First-principles data

Compound  Space group  Case  Theory  Result
tetragonal Ca2HfO4  #139  at 15 GPa  r2SCAN  Hill shear modulus 93.11 GPa; Hill Young's modulus E_H 242.5 GPa; single-crystal elastic constant C11 433.4 GPa; single-crystal elastic constant C12 76.06 GPa; single-crystal elastic constant C13 114.8 GPa
monoclinic Mg2ZnCdO4  #12  -  HSE06  median optical transition energy E_med 10.76 eV
tetragonal Ni9ZnSb2  #123  -  r2SCAN  atomic volume 12.0 A^3/atom
orthorhombic MnCoNi6  #25  -  MEAM (force field)  atomic volume 11.2 A^3/atom
hexagonal Sb3Te4  #176  -  r2SCAN  a-axis lattice constant 11.22 Å; unit cell dimension c 4.550 Å; density 5.862 g/cm³; mean nearest-neighbour distance 2.912 Å
monoclinic C4H8N2Se4  #12  -  optPBE-vdW  formation energy per atom 0.09 eV/atom
cubic La3Au3Bi4  #220  -  HSE06  a-axis lattice constant 10.36 Å; density 11.03 g/cm³; mean nearest-neighbour distance 2.989 Å; minimum first-shell distance around Au 2.911 Å; maximum distance from Au to its first-shell neighbors 3.171 Å
MgSn2O3  P4mm  -  r²SCAN+D3(BJ)  atomic volume 17.3 A^3/atom